Computed values

monoclinic Sn$_4$Cu$_3$Au in P2/m, bismuth-for-tin substitution (next to 2 Au and 4 Cu), substitution level 1/16 / DFT-r2SCAN / density of states N(E) averaged over approximately E$_F$ ± 0.4 eV 0.346 states/eV per atom
triclinic SbI$_3$Cl$_7$F in P1 / DFT (LDA) / calculated bandgap energy 1.1 eV
hexagonal ordered NiAs$_{0.5}$Sb$_{0.5}$ in P$\bar{6}$m2, neutral vacancy on the antimony sublattice, 32-site supercell, all Δμ = 0 relative to the elemental phases / DFT-r2SCAN (remark: doubtful: it includes the strain energy of another functional's geometry) / energy of formation 1.7 eV
Cs2PbGeIBr5 in I4mm / DFT-PBEsol / density 4.724 g/cm3 / average nearest-neighbour interatomic distance 3.015 Å / unit-cell parameter a 8.018 Å / c-axis length 11.72 Å / average nearest-neighbor distance around I (CN = 2) 3.019 Å / average nearest-neighbor distance around Br (CN = 2) 2.838 Å
tetragonal AlCu$_2$Co$_2$(001) surface in I4/mmm, slab thickness = 21.9 Å / EAM (force field) / E$_{surf}$ 1.6 J/m^2
In3Ga3As5Sb in P3m1, neutral Ga vacancy (site 2 of 3), 36-atom cell / PBEsol+D3(BJ) (remark: doubtful: the moment doesn't fit the electron count, so bands are partly filled on this k-mesh) / net magnetic moment of the simulation cell (spin only) 0.666 Bohr magnetons / maximum local spin moment 0.038 Bohr magnetons
tetragonal Sn$_2$TiZrBa$_4$O$_{12}$ in I4/mmm / rigid-ion Morse (force field) / bulk modulus B 161 GPa
rhombohedral Al$_4$CuPt(11$\bar{2}$0) surface in R$\bar{3}$m, slab thickness = 6.2 Å / r2SCAN+SOC (remark: doubtful: it includes the strain energy of another functional's geometry) / E$_{surf}$ 1.5 J/m^2
γ-InSe in R3m, nanosheet, 3-layer / PBE+D3(BJ) / ionisation energy 5.5 eV
orthorhombic SnCoSc in Fmmm, nickel-for-cobalt substitution, with 25% nickel / DFT-PBE / unit-cell parameter a 5.438 Å / unit-cell edge length b 8.633 Å / c-axis length 9.235 Å / mean distance between the dopant and its 10 nearest neighbours 2.732 Å / ΔV/V (per-atom volumes) 0.256 %
AlSb(110) surface, slab thickness = 4.4 Å / DFT-r2SCAN / electron affinity (EA) 3.7 eV [experimental value: electron affinity 3.65 eV (single crystal, (110) face, photoelectric threshold minus gap)]
Li3PS4 in I-42m, (100) surface, 13.9 Å film / PBEsol0 / ionisation energy 6.8 eV